crystal & space group & functional & repulsion by spin fluctuations μₛ \\
\hline
Pd3BH & #161 & LDA & 0.02 \\
ScPt3B & Cmm2 & LDA & 0.02 \\